Computed values

KTlBr4 (Pnna, orthorhombic) by hybrid DFT (HSE06) → calculated least direct gap 2.80 eV, calculated band gap with spin-orbit coupling 2.65 eV, calculated least direct gap with spin-orbit coupling 2.65 eV
Tl2Sn(BO3)2 (R-3m, rhombohedral) by hybrid DFT (HSE06) → calculated least direct gap 4.76 eV, calculated band gap with spin-orbit coupling 4.65 eV, calculated least direct gap with spin-orbit coupling 4.76 eV
C8H8Cl2N4Zn (Ccce, orthorhombic) by hybrid DFT (HSE06) → calculated least direct gap 3.60 eV, calculated band gap with spin-orbit coupling 3.60 eV
Cs2K3NpO6 (C2/m, monoclinic) by hybrid DFT (HSE06) → calculated least direct gap 3.29 eV, calculated band gap with spin-orbit coupling 2.93 eV, calculated least direct gap with spin-orbit coupling 2.94 eV
BaCaMgF6 (P-31c) by hybrid DFT (HSE06) → calculated least direct gap 8.87 eV, calculated band gap with spin-orbit coupling 8.86 eV
Sr2AgN (R-3m, rhombohedral) by hybrid DFT (HSE06) → calculated least direct gap 0.94 eV, calculated band gap with spin-orbit coupling 0.28 eV
C16H16ClMnN2O3 (P21) by hybrid DFT (HSE06) → calculated least direct gap 3.04 eV
BaLaCuTe3 (Cmcm, orthorhombic) by hybrid DFT (HSE06) → calculated least direct gap 1.65 eV, calculated band gap with spin-orbit coupling 1.11 eV, calculated least direct gap with spin-orbit coupling 1.48 eV
CaIn2Te4 (I4/m, tetragonal) by hybrid DFT (HSE06) → calculated least direct gap 2.26 eV, calculated band gap with spin-orbit coupling 1.43 eV, calculated least direct gap with spin-orbit coupling 2.16 eV
Cs2HgZn2H6 (P-1, triclinic) by hybrid DFT (HSE06) → calculated least direct gap 3.93 eV, calculated band gap with spin-orbit coupling 3.33 eV, calculated least direct gap with spin-orbit coupling 3.81 eV
K2LiTbCl6 (P21/c, monoclinic) by hybrid DFT (HSE06) (remark: 4f levels left out) → calculated least direct gap 6.77 eV
KNpPuCl6 (P-31c, trigonal) by hybrid DFT (HSE06) → calculated least direct gap 1.43 eV
Rb2TlInO4 (P2/m, monoclinic) by hybrid DFT (HSE06) → calculated least direct gap 2.69 eV, calculated band gap with spin-orbit coupling 2.46 eV, calculated least direct gap with spin-orbit coupling 2.67 eV
Tl3TaSe2S2 (Fmm2, orthorhombic) by hybrid DFT (HSE06) → calculated least direct gap 2.55 eV, calculated band gap with spin-orbit coupling 2.11 eV, calculated least direct gap with spin-orbit coupling 2.28 eV
(NH4)2CrO4 (C2/m, monoclinic) by hybrid DFT (HSE06) → calculated least direct gap 4.53 eV, calculated band gap with spin-orbit coupling 4.36 eV
UP2S6 (P42/m, tetragonal) by hybrid DFT (HSE06) → calculated least direct gap 2.53 eV
NiHfTeO6 (P-31c, trigonal) by hybrid DFT (HSE06) → calculated least direct gap 4.47 eV, calculated band gap with spin-orbit coupling 4.26 eV
K3Ag2CeCl9 (P-3m1, trigonal) by hybrid DFT (HSE06) → calculated least direct gap 1.16 eV, calculated band gap with spin-orbit coupling 0.96 eV, calculated least direct gap with spin-orbit coupling 1.02 eV
NaLi2BP2O8 (P-1, triclinic) by hybrid DFT (HSE06) → calculated least direct gap 7.93 eV, calculated band gap with spin-orbit coupling 7.93 eV
BiScO4 (Cmmm) by hybrid DFT (HSE06) → calculated least direct gap 1.75 eV, calculated band gap with spin-orbit coupling 1.80 eV, calculated least direct gap with spin-orbit coupling 1.80 eV
Ca3Cu2Si4O14 (C2/c, monoclinic) by DFT (r2SCAN) → calculated least direct gap 0.90 eV
Cs2MoS4 (caesium tetrathiomolybdate) (Pnma, orthorhombic) by hybrid DFT (HSE06) → calculated least direct gap 2.55 eV, calculated band gap with spin-orbit coupling 2.55 eV
NaGaBr3 (P21/m, monoclinic) by r2SCAN+rVV10 → calculated least direct gap 3.59 eV
Rb2PtC2 (P-3m1) by hybrid DFT (HSE06) → calculated least direct gap 1.79 eV, calculated band gap with spin-orbit coupling 1.48 eV, calculated least direct gap with spin-orbit coupling 1.48 eV
Sr3ZnTa2O9 (strontium zinc tantalate) (P-3m1, trigonal) by hybrid DFT (HSE06) → calculated least direct gap 5.29 eV, calculated band gap with spin-orbit coupling 4.91 eV, calculated least direct gap with spin-orbit coupling 5.22 eV
Na2CrCl2F2 (P-1, triclinic) by hybrid DFT (HSE06) → calculated least direct gap 3.81 eV
AgGeTeO6 (C2/c, monoclinic) by hybrid DFT (HSE06) → calculated least direct gap 2.11 eV, calculated band gap with spin-orbit coupling 2.07 eV
Cs2AgGdBr6 (Fm-3m, cubic) by hybrid DFT (HSE06) → calculated least direct gap 4.78 eV
FrSbTeO6 (Imma) by DFT (r2SCAN) → calculated least direct gap 1.87 eV, calculated band gap with spin-orbit coupling 1.49 eV, calculated least direct gap with spin-orbit coupling 1.88 eV
ZnUO4 (Cmmm) by DFT (r2SCAN) → calculated least direct gap 2.13 eV, calculated band gap with spin-orbit coupling 1.77 eV
HgTcO4F (C2/m, monoclinic) by hybrid DFT (HSE06) → calculated least direct gap 3.90 eV, calculated band gap with spin-orbit coupling 3.66 eV, calculated least direct gap with spin-orbit coupling 3.80 eV
Zn2Mn(PO4)2 (P-1, triclinic) by hybrid DFT (HSE06) → calculated least direct gap 4.43 eV